Calculated properties

According to r2SCAN, orthorhombic Ti<sub>3</sub>Sc (Cmcm) has a total magnetic moment per atom of 0.0 μB/atom.

At the r2SCAN level, tetragonal ZnEuAsF (P4/nmm) shows a total magnetic moment per atom of 0.0 μB/atom.

At the r2SCAN+U level, trigonal NpInCdCl<sub>6</sub> (P-31c) shows a total magnetic moment per atom of 0.4 μB/atom.

According to r2SCAN, orthorhombic MnScGe<sub>2</sub> (Pbam) has a total magnetic moment per atom of 0.0 μB/atom.

At the r2SCAN level, tetragonal PtPd<sub>8</sub> (I4/mmm) shows a total magnetic moment per atom of 0.4 μB/atom.

At the r2SCAN level, tetragonal Zn<sub>2</sub>Ru<sub>2</sub>CaB (P4/mmm) shows a total magnetic moment per atom of 0.1 μB/atom.

At the r2SCAN level, monoclinic GaPd<sub>6</sub>Fe<sub>2</sub> (C2/m) shows a total magnetic moment per atom of 0.8 μB/atom.

At the r2SCAN level, monoclinic Gd<sub>2</sub>GeO<sub>5</sub> (P2<sub>1</sub>/c) shows a total magnetic moment per atom of 0.0 μB/atom.